Task: estimate the HSE06 on r2SCAN+rVV10 geometries result for γ-polytype InSe (R3m) where Cd occupies 3.12% of the In sites, dopant density 5.3 × 10²⁰ cm⁻³ (bulk layered host, neutral dopants in periodic supercell geometry at the site neighboring 3 Se and 1 In (bottom half of the layer in z), lattice held at undoped r2SCAN+rVV10 values, site sym. 3m, w/o SOC) (remark: not checked against measurements; another form is close in energy, and other methods may prefer it).
Answer: dopant scattering potential for holes (rms matrix element times cell volume, between states 0.52 Å⁻¹ apart and 0.36 eV from the band edge) 140 eV Å³

Task: estimate the LAK on r2SCAN geometries result for Te-site-doped ZnTe (F-43m) with 5.6×10²⁰ P atoms per cm³ (3.12% of that sublattice) (periodic doping, neutral charge state, lattice vectors held at pristine r2SCAN+rVV10 values, SOC off) (remark: not checked against measurements).
Answer: dopant scattering potential for holes (rms matrix element times cell volume, between states 0.52 Å⁻¹ apart and 0.21 eV from the band edge) 30 eV Å³

Q: What does HSE06 on r2SCAN geometries give for F-43m BAs with [Mg_B] = 2.3×10²¹ cm⁻³ (6.25% of B sites) (neutral dopants in a periodic supercell, undoped r2SCAN lattice parameters, without SOC) (remark: not checked against measurements)?
A: The dopant scattering potential for holes (rms matrix element times cell volume, between states 0.93 Å⁻¹ apart and 0.52 eV from the band edge) is 160 eV Å³.

Q: What does TASK on r2SCAN geometries give for In-site-doped InSb (F-43m) with 2.3×10²⁰ Be atoms per cm³ (1.56% of that sublattice) (periodic doping, neutral charge state, lattice vectors held at pristine r2SCAN+rVV10 values, SOC off) (remark: not checked against measurements)?
A: The dopant scattering potential for holes (rms matrix element times cell volume, between states 0.42 Å⁻¹ apart and 0.18 eV from the band edge) is 22 eV Å³.